{"compound": "Al(acac)(CH3)2/Rh(100) adsorption complex", "system": "acac: acetylacetonate", "method": "rev-vdW-DF2", "shortest bond from adsorbate C to surface Rh [Å]": 2.11, "shortest bond from adsorbate O to surface Rh [Å]": 2.14, "Al-C bond length within the adsorbate [Å]": 1.97, "longest C-C bond length within the adsorbate [Å]": 1.51, "Al-O bond length within the adsorbate [Å]": 1.86, "C-O bond length within the adsorbate [Å]": 1.40}